Compound & Space group & Method & Net magnetic moment [μB per atom] \\
\hline
monoclinic Bi5Co2Hf4 & P2/m, No. 10 & r2SCAN+rVV10 & 0.00 \\
tetragonal BaIrTi & P4/nmm, No. 129 & DFT-r2SCAN & 0.00 \\
cubic Cu3O12SrTi4 & Im-3, No. 204 & r2SCAN+U & 0.00 \\
monoclinic CuLi4O3 & Cc, No. 9 & DFT-r2SCAN & 0.00 \\
monoclinic CuLaMnSe3 & P2_1/m, No. 11 & DFT-r2SCAN & 0.00 \\
MnZrSe3 & P21/m & r2SCAN+rVV10 & 0.00 \\
cubic NiPtRhSn & F-43m, No. 216 & DFT-r2SCAN & 0.09 \\
CsNiPO4·6H2O & F-43m & r2SCAN+U & 0.08 \\
tetragonal CrCuTi2 & P4/mmm, No. 123 & DFT-r2SCAN & 0.22 \\
tetragonal Cr2PdPt9 & P4/mmm, No. 123 & DFT-r2SCAN & 0.00 \\
triclinic Ca6Co3O12Rh & P-1, No. 2 & r2SCAN+U & 0.18 \\
triclinic CoFLiO4S & P-1, No. 2 & r2SCAN+U & 0.00 \\